First-principles data

amorphous InGaZnO4 of low density (4.75 g/cm³), Ga atom (bonded to 4 O; to 5 O without the defect; 2.18 Å from the defect) at an O vacancy holding one H (charge +1; as H on metal; the missing O was bonded to 1 In, 1 Ga and 2 Zn; nearest metals Zn at 1.7 Å, Zn at 1.9 Å, Ga at 2.2 Å, In at 2.5 Å and Zn at 3.1 Å); r2SCAN meta-GGA (remark: such values missed their lab check; a learned potential made the glass); ⁷¹Ga NMR quadrupolar coupling parameter C_Q 32.1 MHz; EFG asymmetry parameter η 0.04
ionizing electron–MnCl(CO) collision in the gas phase that yields the MnCl cation, a neutral CO fragment and 2 free electrons; PBE0-D3(BJ)//ωB97X-D3(BJ) (remark: not checked against measurements); thermochemical onset at 0 K 8.61 eV
Hf(NMe2)4 adsorbed on bare Si0.5Ge0.5(100), with buckled dimers (p(2×2)), molecular adsorbate, areal density 0.82 nm⁻²; r2SCAN+rVV10 (remark: this method missed its lab check; one random arrangement of the alloy; a bond of the surface opens); ΔE_ads (negative means binding) -4.15 eV
α-quartz SiO2 (P3221), Pt on Si's site; r2SCAN meta-GGA; d_min(Pt–O), q = -2 2.03 Å; Pt dopant offset from the lattice site at q = -2 0.02 Å; d_min(Pt–O), q = -4 2.04 Å; Pt dopant offset from the lattice site at q = -4 1.30 Å
pristine free-standing hexagonal SiO2 bilayer with one S atom on it, at its deepest site; HSE06-D3(BJ) on r2SCAN+rVV10 geometries; net spin magnetic moment μs 2 Bohr magnetons; calculated E_gap(Γ) for a sheet supercell of 84 atoms 2.41 eV
clean Ru(0001), reaction HfCp(OMe)3 → C8H13HfO3* + H* (by C-H scission; HfCp(OMe)3 = (cyclopentadienyl)trimethoxohafnium) at a full inhibitor layer of acetylacetone (enol) (bound by Hacac → C5H7O2* + ½ H2; 2.5 per nm²), less one molecule per cell,, lateral cell area: 1.57 nm²; r2SCAN+rVV10 (remark: not checked against measurements; an unconfirmed saddle; other bonds change too); saddle-point energy relative to the isolated reactants -0.70 eV; surface reaction barrier starting from the adsorbed state 0.51 eV; change in transition-state energy on inhibition, inhibited minus uninhibited, most favourable site on each surface 1.78 eV
polar orthorhombic (Pca21) HfO2 with Mg on 3.12% of the cation sites and compensating vacancies on 1.56% of the O sites, (111) thin film under -1% biaxial strain, one quasirandom Hf31MgO63 supercell; r2SCAN+rVV10; volume per cation 32.76 Å³; average anion off-centering along the polar direction, relative to the fluorite sites 0.280 Å; mean in-plane stress (tensile positive) -3.7 GPa
N_O defect in a-In-Ga-Zn-O with a cation ratio of In:Ga:Zn = 10:1:1; DD-PBE0 (remark: a learned potential made the glass; not checked against measurements, and a related check on crystals missed; the sites that gave a value needn't be typical); std. dev. of ΔEr among sites (O vacancy filling, reactant ½N2, charge state 0 to -1, Fermi level at the CB minimum) 0.50 eV; std. dev. of ΔEr among sites (O vacancy filling, reactant ½N2, charge state +2 to -1, Fermi level at the CB minimum) 0.69 eV
amorphous oxide with a metal composition of In:Ga:Zn = 2:2:1, In atom (bonded to 5 O at 2.02 to 2.20 Å), no defects, quench #6; r2SCAN meta-GGA (remark: such values missed their lab check, which had only other elements; a learned potential made the glass); ¹¹⁵In quadrupolar coupling constant C_Q 128 MHz; EFG asymmetry parameter η 0.43
amorphous Si36F8O68 representing fluorosilicate glass (SiOF) with 7 at.% F, reaction Si-O + HF → Si-F + H-O of one molecule with one Si-O bond, local environment of one typical 1.62 Å bond before the molecule approaches: 4 O around the attacked Si, 2 Si around the departing O, with a 150° bond angle at the latter; r2SCAN+rVV10 (remark: the glass is a bond-switching model); Bader charge on Si at the site of attack 3.28 e; Bader charge of the leaving oxygen -1.64 e
wurtzite AlN with Zn on 16.7% of the cation sites and Hf on 16.7% of the cation sites, (0001) film at +3% biaxial strain, one quasi-random Al32Zn8Hf8N48 cell; r2SCAN+rVV10; theoretical density 5.190 g cm⁻³; effective polar phonon wavenumber perpendicular to c 553 cm^-1; effective frequency of polar phonons polarised along c 439 cm^-1
splitting of chemisorbed SiClF3 into adsorbed SiF3 and a chlorine adatom on Si-terminated TaSi2(10-12); harmonic transition-state theory on r2SCAN+rVV10//rev-vdW-DF2 (remark: the same calculation in rev-vdW-DF2 missed its lab check on barriers); log10(k1/s⁻¹), forward step, T = 200 °C 6.2; log10(k1/s⁻¹), forward step, T = 300 °C 7.2; log10(k1/s⁻¹), forward step, T = 400 °C 7.9; log10 of the reverse rate coefficient in s⁻¹ per surface site at 300 °C, for unit coverages of the reacting species -0.2; log10 of the reaction probability per gas-surface collision at 300 °C -6.1
clean α-Al2O3(0001) surface, surface Al atom (bonded to 3 O, and to Cl of the adsorbate; 0.4 Å above the adsorbate-free surface's top heavy atom; one of 3 alike) beside intact adsorbed AlCl3, θ = 0.73 nm⁻²; HSE06 ΔSCF on r2SCAN+rVV10 geometries (remark: its lab check passed, but had no case like this); ΔEB(Al 2p3/2) relative to the substrate line 0.49 eV
Si(100)-(2×1) with every dimer capped by one NH2 and one H, the NH2 groups aligned on one side of the row, C atom (in C9H24HfN3; bonded to 2 H, N and C; one of 3 alike) of the adsorbed product of the step N-H* + Hf(NEtMe)4 → N-Hf(NEtMe)3* + HNEtMe, θ = 0.85 nm⁻²; r2SCAN ΔSCF on r2SCAN+rVV10 geometries (remark: not checked against measurements; the product may have lower forms); C 1s binding energy shift relative to C bonded to 2 H, N and C in gas-phase Hf(NEtMe)4 -1.32 eV; initial-state part of the C 1s shift (relative to C bonded to 2 H, N and C in gaseous Hf(NEtMe)4) -0.11 eV; final-state (screening) part of the C 1s shift (relative to C bonded to 2 H, N and C in gaseous Hf(NEtMe)4) -1.21 eV
Cl-adsorbed Ge(100) (θ = 1.6 Cl/nm², clean starting surface: p(2×2), buckled dimers), removal of one surface atom as GeCl(g), lateral cell area of 1.28 nm²; HSE06//r2SCAN+rVV10 (remark: not checked against measurements; an upper bound); removal energy of the most easily removed site found, with surface species providing any ligands 4.28 eV
antipolar orthorhombic Hf0.5Zr0.5O2 (space group Pbca) in which lanthanum and yttrium substitute for 6.25% and 6.25% of the cations, respectively, and 3.12% of the oxygen sites are left empty to compensate, zero external stress, random alloy modelled by one Hf14Zr14La2Y2O62 SQS; r2SCAN+rVV10; effective coordination of Y atoms 6.8; average length of bonds to Y 2.279 Å; effective coordination of O atoms 3.3; average length of bonds to O 2.145 Å
non-crystalline In2O3, O atom (bonded to 3 In; 3.41 Å from the defect) at interstitial H (charge -1; as a hydroxyl; nearest metals In at 2.2 Å, In at 2.4 Å, In at 2.5 Å, In at 3.0 Å and In at 3.4 Å); r2SCAN meta-GGA (remark: not checked against measurements; a learned potential made the glass; it may ionize in a larger cell; metals trap two of the electrons, and in HSE06 such forms are almost never as stable as charge +1; without the cell's charged background, about 0.2 eV higher per unit of positive charge; with the core hole its sign may differ); initial-state O 1s core-level binding energy shift relative to the O average in the defect-free film 0.00 eV; change in the atom's initial-state O 1s binding energy on introducing the defect 0.02 eV
monoclinic HfO2 (P21/c), interstitial N, net spin 0 μB at charge +1 and 1 μB at charge 0, in a metastable form at charge +1; DD-r2SCAN (remark: a lower electronic state was found; such values missed their lab check); E(q = +1, Req of q = 0) − E(q = +1, Req of q = +1) 2.17 eV
gallium mononitride (GaN), Vac_{N}, N↑ − N↓ equivalent to 1 μB at q = +2 and 0 μB at q = +1; r2SCAN meta-GGA (remark: one charge is never the lowest (negative U); one charge would lose its carrier to a band; such energies were too low in their lab check); vertical PL energy, conduction band electron captured by the defect at q = +2 1.65 eV; vertical photoionization energy for hole emission from charge state +2 0.71 eV
IrCp adsorbed on Ir(211); rev-vdW-DF2 (remark: this method missed its lab check); ΔEf (vs. Ir(s), CH4(g), H2(g)) 3.70 eV
amorphous Ga-Zn-O with Ga:Zn = 5:1, Ga atom (bonded to 4 O at 1.82 to 1.86 Å) (the higher in coupling of 2 such), no defects, quench #2; r2SCAN meta-GGA (remark: such values missed their lab check; a learned potential made the glass); ⁷¹Ga NMR quadrupolar coupling parameter C_Q 14.1 MHz; EFG asymmetry parameter η 0.72
Al(CH3)2Cp adsorbed on Al-terminated RuAl(100); r2SCAN+rVV10//rev-vdW-DF2 (remark: the same calculation in rev-vdW-DF2 missed its lab check on binding energies); ΔG_ads (harmonic approximation, 200 °C, 10 Pa) -0.10 eV; ΔG_ads (harmonic approximation, 300 °C, 10 Pa) 0.22 eV; ΔG_ads (harmonic approximation, 400 °C, 10 Pa) 0.53 eV
removal of one neutral oxygen atom from gaseous NbO2Cl⁻ to leave NbOCl⁻; ωB97M-V//ωB97X-D3(BJ) (remark: not checked against measurements); dissociation energy D_0 7.41 eV
gas-phase DEA reaction TaO2H + e⁻ → Ta(O)H⁻ + O; PBE0-D3(BJ)//ωB97X-D3(BJ) (remark: not checked against measurements); thermochemical onset at 0 K 5.80 eV